Simulation summary

rev-vdW-DF2 gives the BH2Cl/Rh(211) adsorption system a shortest bond from adsorbate B to surface Rh of 2.12 Å, a shortest bond from adsorbate H to surface Rh of 1.70 Å, a shortest bond from adsorbate Cl to surface Rh of 2.44 Å, a B-H bond length within the adsorbate of 1.40 Å and a B-Cl bond length within the adsorbate of 1.91 Å.